Simulation summary

* silicon-I, substitutional N, total spin moment of 0 μB in the +1 charge state and 1 μB in the 0 charge state: HSE06 (remark: such values missed their lab check) ΔE$_{rel}$ at q = +1, initial geometry q = 0 0.46 eV, HR factor, q = +1, starting at the q = 0 geometry 13, effective vibrational energy ħΩ of the charge +1 state along the +1/0 configuration coordinate 37 meV, ΔE$_{rel}$ at q = 0, initial geometry q = +1 0.28 eV, HR factor, q = 0, starting at the q = +1 geometry 14, effective vibrational energy ħΩ of the charge 0 state along the +1/0 configuration coordinate 21 meV
* gaseous MoHI2: PBE0-D3(BJ) dipole moment 1.54 D, HOMO energy, E$_{HOMO}$ -6.67 eV, calculated ε$_{LUMO}$ − ε$_{HOMO}$ 2.85 eV, ZPE 18.1 kJ mol⁻¹, standard molar entropy at 298 K 367 J/(mol K), harmonic wavenumber of the strongest infrared band 1906 cm⁻¹
* gaseous F2, name: fluorine: ωB97M-V//ωB97X-D3(BJ) ground-state 2S + 1 value 1
* amorphous InGaZnO$_{4}$ quenched at 270 K/ps, 96 O atoms, sample 1, generated by quenching, no defect introduced: r2SCAN with semicore states (remark: such values missed their lab check; a learned potential made the glass) mean absolute ¹⁷O quadrupolar coupling constant C_Q over all sites 3.76 MHz, mean absolute value of C_Q (e²qQ/h) for ¹⁷O at the 53 sites bound to 3 metal centres 4.86 MHz, mean absolute value of C_Q (e²qQ/h) for ¹⁷O at the 43 sites bound to 4 metal centres 2.42 MHz
* wurtzite AlN with Lu on 8.33% of the cation sites, (0001) film at -2% biaxial strain, one quasi-random Al44Lu4N48 cell, single domain: r2SCAN+rVV10 electronic (clamped-ion) part of the piezoelectric coefficient e33 -0.56 C m⁻², e33 − e33^(0), with e33^(0) the clamped-ion term 1.84 C m⁻², clamped-ion elastic constant C33 480 GPa
* intralayer Se interstitial in freestanding monolayer 2H-WSe$_{2}$ under 4% biaxial tensile strain: rev-vdW-DF2 (remark: the same atoms are lower as another defect; not checked against measurements) neutral-state formation energy with the Se chemical potential set to elemental solid Se 3.98 eV, E^f(q = 0) at the W-rich limit 4.65 eV, E^f(q = 0) at the Se-rich limit 3.98 eV
* wurtzite zinc oxide (P6$_{3}$mc), Zn vacancy paired with N replacing O, charge 0, spin 1/2, about C1 symmetry, nucleus: Zn with 3 O at 1.96 to 1.99 Å and 1 N at 1.99 Å, 1.99 Å from the atom with the most spin: r2SCAN on HSE06 geometries (remark: this charge is never the stable one) N↑ − N↓ in the atom's Voronoi cell 0.012 electrons
* a free-standing (101) film of 8 cation layers cut from polar orthorhombic (Pca21) Hf0.5Zr0.5O2, polar axis c, Hf and Zr in alternate planes, bare: one-shot HSE06 on r2SCAN+rVV10 orbitals and geometries (remark: not checked against measurements; includes the effect of the field from its faces' net charge) slab energy in excess of the bulk crystal divided by the total area of both surfaces 1.803 J/m², ΔE$_{tot}$ w.r.t. the bulk P21/c phase 583.9 meV per cation
* substitutional Cl on the Ir site at the Σ3 (111)[1-10] symmetric tilt grain boundary of CsCl-type IrAl, 0.62 nm² per solute atom: r2SCAN (remark: not checked against measurements; the fracture surfaces are metastable) Δ(2γ_int) per solute atom in the Rice-Wang model, solute at its most stable site on either fracture surface (negative = embrittling) -4.38 eV, ΔW$_{sep}$ per unit area with the solute on its preferred fracture surface, at the most stable site -1.13 J/m², energy to transfer the solute from a substitutional site in bulk IrAl to its most stable site on either fracture surface -7.34 eV
* Σ3 (110) twist grain boundary in fcc Cu: r2SCAN (remark: a lower structure may exist) minimum Cu–Cu separation 2.36 Å
* gas-phase reaction CoCp(CO) + B(OH)(OSiH3)2 → CoH(OB(OSiH3)2)Cp(CO), second reactant: a molecular model of boron's hydroxyl; surface modeled: silica: ωB97M-V//ωB97X-D3(BJ) (remark: not checked against measurements) enthalpy of activation at 298 K (singlet pathway, from separated reactants) 94.8 kJ mol⁻¹
* surface reaction SiH$_{3}$SiH$_{2}$_ads → SiH$_{3}$_ads + SiH$_{2}$_ads over Ru(10-15): rev-vdW-DF2 (remark: a lower path, on which other bonds change too, may exist) Si···Si distance in the TS, breaking bond 3.50 Å, TS imaginary mode frequency with a frozen slab (absolute value) 126 cm⁻¹, net adsorbate charge at the transition state from Bader analysis 0.37 e, ΔE$_{ZPE}$‡ for the forward reaction -0.02 eV
* gaseous InF3(OH2): PBE0-D3(BJ) smallest In-F interatomic distance, central atom to ligand 1.928 Å, maximum In-F distance between the central atom and its ligands 1.945 Å, distance from the central In to the ligand O atom 2.261 Å, q(In) of the central atom, IAO 1.66 e, central-atom In charge from Bader charge analysis 2.09 e
* layered hexagonal GaN alloyed with Zn and Ti (16.7% and 16.7% of the cation sublattice, respectively), flat layers imposed, fully relaxed, single Ga$_{32}$Zn$_{8}$Ti$_{8}$N$_{48}$ SQS: PBEsol (remark: not checked against measurements) a lattice parameter 3.346 Å, lattice constant c 4.621 Å
* monoclinic (P21/c) Hf0.5Zr0.5O2 with In on 12.5% of the cation sites and compensating vacancies on 3.12% of the O sites, stress-free, one quasi-random Hf14Zr14In4O62 cell: PBEsol (remark: not checked against measurements) mean optical dielectric constant 5.02
* zincblende Si$_{0.5}$Ge$_{0.5}$, F interstitial paired with a Si vacancy, chemically ordered alloy, total spin moment of 1 μ_B in the 0 charge state and 2 μ_B in the -1 charge state: HSE06 (remark: the same atoms are lower as another defect; the spin is unsure; such values missed their lab check) emission linewidth at 0 K for electron capture by the 0 charge state 0.10 eV, luminescence band width at 0 K for capture of a hole by the defect with charge -1 0.09 eV